Q: What does HSE06 hybrid DFT give for Mg and Mo co-doped wurtzite AlN (12.5% and 4.17% of cation sites, respectively) (stress-free, one quasi-random Al40Mg6Mo2N48 cell, single domain) (remark: the same calculation in r2SCAN+rVV10 missed its lab check)?
A: The d33 is 8.6 pm/V, the d31 is -3.1 pm/V, the d15 is -2.5 pm/V and the thin-film piezoelectric coefficient d33,f along c, substrate-clamped is 6.25 pm/V.

Q: What does r2SCAN+rVV10 give for the reaction Hf-O + NH3 → Hf-NH2 + H-O of one molecule with one Hf-O bond in HfO2 glass (at one 2.25 Å bond picked as typical, with the attacked Hf bonded to 6 O, and the leaving O to 3 Hf at angles of 106° and 140° to the bond, at the transition state) (remark: a learned potential made the glass; other bonds change too; the attacked bond doesn't fully break)?
A: The imaginary vibrational frequency with the remaining glass atoms frozen is 1123 1/cm, the leaving-group distance d(Hf–O_lg) at the attacked Hf is 2.28 Å, the distance of the molecule's nitrogen atom from the attacked hafnium atom is 2.44 Å, the N(molecule)–H(transferred) distance is 1.35 Å and the O(leaving)–H(transferred) distance is 1.22 Å.

Q: What does ωB97M(2)//PBE0-D3(BJ) give for the gas-phase reaction AlH2(CH3CH(CH3)O) → AlH2 + CH3CH(CH3)O (remark: not checked against measurements)?
A: The molar enthalpy of reaction at 298 K is 492.7 kJ/mol.

Task: estimate the HSE06 hybrid DFT result for Ni substituting for Si (NiSi) in 4H-SiC (4H polytype, charge -1, spin 3/2, on the hexagonal site of Si, about C3v symmetry, nucleus: Ni with 4 C at 1.97 to 1.99 Å, part of the defect and with the most spin) (remark: not checked against measurements).
Answer: ⁶¹Ni quadrupole coupling constant 1.32 MHz and EFG asymmetry parameter η 0.00